Computed values

crystal & symmetry & functional & result \\
\hline
Au2 Ba1 Ge1 In1 & P4/nmm, #129 & r2SCAN & density of states at the Fermi level 0.44 per eV per atom \\
Pd5 Y3 & Cmcm, #63 & r2SCAN & plasma frequency 3.40 eV; √⟨v_F²⟩ 5.09 ×10⁵ m/s; resistivity–mean free path product (ρλ) 22.9 ×10⁻¹⁶ Ω m²; lowest plasma frequency ωp 3.00 eV; maximum Drude plasma frequency 3.80 eV; resistivity–mean free path product along the best axis 18.9 ×10⁻¹⁶ Ω m² \\
lutetium oxyhydroxide & P2₁/m, #11 & r2SCAN & electron effective mass along [010] 0.38 m_0; effective electron mass at 9° to the a* axis 0.46 m_0; me* at 9° from c 0.49 m_0 \\
Dy1 In1 Rh1 & P-62m, #189 & r2SCAN & dysprosium 5d density of states at the Fermi energy per eV per dysprosium atom 0.62; rhodium 4d density of states at the Fermi energy per eV per rhodium atom 0.42; indium 5s density of states at the Fermi energy per eV per indium atom 0.038; indium 5p density of states at the Fermi energy per eV per indium atom 0.54 \\
CmB₄O₈ & C2/c, #15 & r2SCAN & net magnetisation 6 μB per formula unit; saturation magnetic polarisation Js 0.62 T; spin polarization at the Fermi level 100 % \\
Ag1 Al2 Ir2 Ni1 Ti2 & P-4m2, #115 & r2SCAN & titanium electric field gradient (Vzz) -0.39 ×10²¹ V/m²; EFG asymmetry parameter η at the Ti site 0.48; Ti quadrupolar coupling magnitude 2.31 MHz; highest-frequency Ti NQR line 0.484 MHz; nickel electric field gradient (Vzz) -0.40 ×10²¹ V/m²; EFG asymmetry parameter η at the Ni site 0.20 \\
Cu1 In4 Mn1 Se8 & R3m, #160 & r2SCAN+rVV10 & stiffness matrix element C11 105 GPa; stiffness matrix element C12 53.4 GPa; stiffness matrix element C13 43.0 GPa; stiffness matrix element C33 106 GPa; stiffness matrix element C44 15.5 GPa; stiffness matrix element C14 11.6 GPa \\
Br5 Cu1 K2 & I4mm, #107 & r2SCAN+rVV10 & average Bader volume of K 22.0 Å³; average Bader volume of Cu 12.7 Å³; average Bader volume of Br 35.8 Å³ \\